With MACE-MPA-0+D3(BJ) (machine-learned potential), we obtain for LaGaTe3 (P3m1, no. 156) (remark: doubtful: it relaxed to a cell whose proportions differ from the given one's by over 8%) a lowest zone-center optical phonon frequency (negative if imaginary) of 39.20 cm-1.